Computed values

SevenNet-l3i5 (machine-learned potential) run on CsIrTe2 (P-3m1) finished: bulk modulus = 41 GPa
PET-MAD-S 1.6 (machine-learned potential) run on tetragonal AgLa2Ba (P4mm) finished: bulk modulus = 24 GPa